Benchmark for CePO4 (P6222)

Lattice constant c: calculated: GGA-PBEsol 6.377 Å | experiment: 6.45 Å (hexagonal)
Lattice constant a: calculated: GGA-PBEsol 7.134 Å | experiment: 7.07 Å (hexagonal); 7.06 Å (hexagonal)
Density: calculated: r2SCAN+rVV10 4.13 g/cm³; GGA-PBEsol 4.167 g/cm³; r2SCAN+U 4.08 g/cm³ | experiment: 4.19 g/cm³ (hexagonal)